Ni6CuAl3 (space group P2_1/m)
functional: r2SCAN meta-GGA
N(E_F): 0.52 per eV per atom

BaLaSb2Se6 (space group P2_1/c)
functional: r2SCAN+rVV10
electron occupation of the 5p subshell per barium atom: 6.0
band center ε_5p − E_VBM of occupied Ba states: -13.24 eV
electron occupation of the 5d subshell per lanthanum atom: 1.8
electron occupation of the 4f subshell per lanthanum atom: 0.2
band center ε_4f − E_VBM of occupied La states: -1.86 eV
electron occupation of the 5s subshell per antimony atom: 1.9